Simulation summary

At the r2SCAN+U level, Sr₄CoMn₂O₉ (P1, triclinic) (remark: without LO-TO splitting) shows a maximum zone-center phonon frequency (no LO-TO splitting) of 711 cm^-1.

According to r2SCAN+rVV10, Rb2S3 (Cmc21) has a polar well depth ΔE per atom (upper bound) of 102 meV/atom and an energy of the nonpolar reference structure relative to the polar phase of 268 meV/atom.

At the r2SCAN + spin-orbit coupling level, n-type conduction in Ga₄SbAs₃ (P4̄3m, cubic) (remark: The undoped crystal's own electrons and holes change the coefficient by 10 μV/K or more up to 10¹⁸ per cm³ at 900 K, and the second set's often at heavier doping and lower temperature too. Those values hang on the gap, and on giving electrons and holes the same relaxation time. r2SCAN usually makes a gap too narrow. HSE06 gives these bands a gap of 0.69 eV) shows a maximum S²σ/τ at room temperature for abs(S) ≥ 100 μV/K of 0.71 ×10¹⁰ W/(m K² s) and a maximum S²σ/τ at 600 K for abs(S) ≥ 100 μV/K of 12 ×10¹⁰ W/(m K² s).

According to r2SCAN, CaCuF₆ (P1̄, triclinic) (remark: without LO-TO splitting) has a maximum zone-center phonon frequency (no LO-TO splitting) of 674 cm^-1.

According to r2SCAN + spin-orbit coupling, n-type conduction in InSiS₃ (P3̄1m, trigonal) has an absolute Seebeck coefficient S(T = 600 K) at doping level N = 1e+18 cm⁻³ of -406 μV K⁻¹, an absolute Seebeck coefficient S(T = 600 K) at doping level N = 1e+19 cm⁻³ of -220 μV K⁻¹, an absolute Seebeck coefficient S(T = 600 K) at doping level N = 1e+20 cm⁻³ of -116 μV K⁻¹ and an absolute Seebeck coefficient S(T = 600 K) at doping level N = 1e+21 cm⁻³ of -77 μV K⁻¹.

At the r2SCAN level, NdMg₁₂ (I4/mmm, tetragonal) shows an EPC constant λ of 0.21, a proportion of the total e-ph coupling strength λ carried by the three lowest-lying branches of 18 %, a SC transition temperature with 4f magnetism ignored of 0.00 K, an anisotropic-gap critical temperature with the 4f electrons treated as non-magnetic of 0.00 K, an electronic heat capacity coefficient renormalised by electron-phonon coupling of 13 mJ/(K² mol of formula units) and a density of states at the Fermi level for both spins of 0.34 per eV per atom.

At the r2SCAN + spin-orbit coupling level, n-type conduction in AgInTeS (Cc, monoclinic) (remark: The undoped crystal's own electrons and holes change the coefficient by 10 μV/K or more up to 10¹⁸ per cm³ at 900 K, and the second set's often at heavier doping and lower temperature too. Those values hang on the gap, and on giving electrons and holes the same relaxation time. r2SCAN usually makes a gap too narrow. HSE06 gives these bands a gap of 1.09 eV) shows an absolute Seebeck coefficient S(T = 900 K) at doping level N = 1e+18 cm⁻³ of -321 μV K⁻¹, an absolute Seebeck coefficient S(T = 900 K) at doping level N = 1e+19 cm⁻³ of -181 μV K⁻¹ and an absolute Seebeck coefficient S(T = 900 K) at doping level N = 1e+20 cm⁻³ of -69 μV K⁻¹.

At the r2SCAN+rVV10 level, WMoTe₂Se₂ (P6̄m2, hexagonal) (at 600 kelvin) shows a lattice thermal conductivity (κl) along [100] of 16 W/mK, a lattice thermal conductivity along the b axis of 16 W/mK and a κph ∥ c of 0.84 W/mK.